First-principles data

DFT (PBEsol) predicts that Al on the Mg site in Ga2Sc2Mg (P4/mbm, #127) (1 in 6) has a ΔE_sub of -0.4 eV.
DFT-LDA gives Hg3PbCd2S3Se3 (P31m, #157) an E_mix (ref. CdHgSSe and PbHgSSe, both P3m1) of -7.562 meV atom⁻¹.
rev-vdW-DF2 gives the (010) surface of Pt2SiGe (Pmc21) (6.1 Å film) (remark: doubtful: it includes the strain energy of another functional's geometry) a surface energy σ of 1.9 J m-2.
DFT (r2SCAN) predicts that the (100) surface of Na2TeO3 (Pma2) (5.3 Å film) has a calculated smallest valence-to-conduction band gap at the same k-point of 3.502 eV.
hybrid DFT (HSE06) predicts that the (11-20) surface of wurtzite AlN (P63mc) (9.4 Å film) has a VBM depth below vacuum of 6.7 eV. Experiment gives AlN (P63mc) an ionisation energy of 9.5 eV (air-exposed epitaxial film, unchanged after sputter and anneal, synchrotron ARUPS).
DFT (PBE) predicts that Hg3SSeTe (P3m1) has a calculated band gap Eg of 0.0 eV.
DFT (PBE) gives Hf3TaW2N6 (P-6) a density of 13.77 g/cm3, an average nearest-neighbor distance ⟨dNN⟩ of 2.131 Å, a cell length a of 5.255 Å, a c of 5.892 Å, a mean nearest-neighbour (NN) distance of tungsten for a coordination number of 6 of 2.136 Å and a mean nearest-neighbour (NN) distance of tantalum for a coordination number of 6 of 2.209 Å.
DFT (PBEsol) predicts that the (0001) surface of β-Si3N4 (P63/m) (7.3 Å film) (remark: doubtful: it includes the strain energy of another functional's geometry) has a surface energy σ of 2.9 J m-2. Measurements on Si3N4 (phase not stated) find a mean surface energy of 1.8 J/m² (powder, clean, not oxidised).
DFT (r2SCAN) gives a neutral Zn-on-Te antisite (next to 4 Zn) in MgZn4Se3Te2 (Cm) (30-atom cell) an avg. 1NN radial relaxation around the defect (+ outward, − inward) of -0.168 Å and a largest atomic shift in the host crystal of 0.819 Å.
DFT (r2SCAN) gives Fe2BaS4(100) (I4/m, #87) (3.6 Å film) (remark: doubtful: it includes the strain energy of another functional's geometry) a surface energy σ of 0.3 J m-2.
DFT (PBEsol) predicts that AlIn2Sc2N5(100) (C2/m, #12) (18.3 Å film) has a calculated band gap Eg of 0.0 eV.
AM05 gives P substituting for C in TaNbC (P3m1) (1 in 9) a density of states N(E) averaged over approximately EF ± 0.4 eV of 0.406 states/eV per atom.